crystal; space group; system; functional; result
delafossite CuGaO2; -; +0.75% axial strain in the [11-20] direction; PET-OMat-S (machine-learned potential); "elastic strain energy 0.328 meV per atom; uniaxial stress (+ tensile, − compressive) 1.254 GPa"
CuBSSe; Cc; (100) biaxial strain, ε = +1.6%; PET-OMAD-S (machine-learned potential); "elastic strain energy 5.253 meV per atom; ⟨σ∥⟩ (tension positive) 3.443 GPa"
SnSb2O6; C2/c; (001) biaxial strain, ε = -2.4%; SOGGA11; "elastic strain energy 11.21 meV per atom; ⟨σ∥⟩ (tension positive) -5.264 GPa"
Ag3InP2O8; C2/m; +3% biaxial strain in the (001) plane, other dimensions held; DFT-r2SCAN; "elastic strain energy 13.46 meV per atom; ⟨σ∥⟩ (tension positive) 5.852 GPa"